formula  space group  functional  remark  formation energy per atom [eV/atom]  experimental value
LaBiAl2O6  P4/mmm, No. 123  DFT-r2SCAN  -  -2.97  -
Pt7FeNi8  Fmmm, No. 69  r²SCAN+rVV10  doubtful: it includes the strain energy of another functional's geometry  -0.13  -
GaSi11  Cm, No. 8  PET-MAD-S 1.6 (machine-learned potential)  -  0.42  -
AuScHg2  Fm-3m, No. 225  DFT-PBEsol  -  -0.74  -
ZrTiNbN3  I4mm, No. 107  DFT-PBE  -  -1.47  -
MnMoSi2  P2_1, No. 4  MACE-MPA-0 (machine-learned potential)  -  -0.41  -
HfZr3Se8  Amm2  DFT-PBE  doubtful: it includes the strain energy of another functional's geometry  -1.07  -
Pb2CdS3  P-3m1  PET-MAD-S 1.6 (machine-learned potential)  -  -0.70  -
WTi3Si2Ge2  Pmm2, No. 25  DFT-PBE  doubtful: it includes the strain energy of another functional's geometry  -0.33  -
CoPdNi2  Pmm2, No. 25  PET-OMat-S (machine-learned potential)  -  0.07  -
Pb5S4Te  I4/m  DFT-PBEsol  -  -0.48  -
TiCo6Ge3Si3  P3m1, No. 156  AM05  doubtful: it includes the strain energy of another functional's geometry  -0.53  -
GaBP2  P3m1, No. 156  PW91  -  -0.13  -
Mg2Sn2S3Se  Pm  MACE-MPA-0 (machine-learned potential)  -  -0.84  -
ordered Ge0.2Si0.8C  P3m1, No. 156  PET-OMat-S (machine-learned potential)  -  -0.13  -
BaCaHf2O6  P4/mmm, No. 123  DFT-r2SCAN  -  -3.57  -
YPt2AlP  P4/nmm, No. 129  SevenNet-0 (machine-learned potential)  -  -1.00  -
CaNi2Ga3  Cmcm, No. 63  DFT-PBE  -  -0.48  -
Mg3CdN2I2  Cmm2  PW91  doubtful: it includes the strain energy of another functional's geometry  -0.55  -
W3MoS6Se2  P3m1, No. 156  DFT-PBE  doubtful: it includes the strain energy of another functional's geometry  -0.78  -
ordered CdSe0.75Te0.25  P3m1, No. 156  SevenNet-l3i5 (machine-learned potential)  -  -0.57  -
MgZn4O5  R3m  SevenNet-0 (machine-learned potential)  -  -1.70  -
CdS  P63mc  PBEsol+SOC  doubtful: it includes the strain energy of another functional's geometry  -0.62  CdS (greenockite, P63mc): formation enthalpy -161.9 kJ/mol (298.15 K)
sodium sulfhydrate (NaSH)  Pbcm, No. 57  DFT (LDA)  -  -0.87  NaSH (R-3m): formation enthalpy -237.23 kJ/mol (298 K)
NaCl-type sodium iodide  -  PBE+D3(BJ)  -  -1.54  formation enthalpy -288 kJ/mol, or -1.4926 eV/atom (298.16 K)
LaYIn2O6  P4/mmm, No. 123  DFT (LDA)  doubtful: it includes the strain energy of another functional's geometry  -2.42  -
MoReS2Se2  P-6m2, No. 187  r²SCAN+D3(BJ)  doubtful: it includes the strain energy of another functional's geometry  -0.58  -
ZrTaTi2Ge2Si6  C2, No. 5  AM05  doubtful: it includes the strain energy of another functional's geometry  -0.61  -
Fe2MnNi2  R-3m, No. 166  MACE-MPA-0 (machine-learned potential)  -  0.04  -
Al3B3N5Sb  P3m1, No. 156  PET-MAD-S 1.6 (machine-learned potential)  doubtful: it includes the strain energy of another functional's geometry  -0.40  -
Ca2AsF  P-3m1, No. 164  DFT-r2SCAN  -  -2.01  -
GdRuNiSi2  I-4m2, No. 119  SevenNet-l3i5 (machine-learned potential)  -  -0.87  -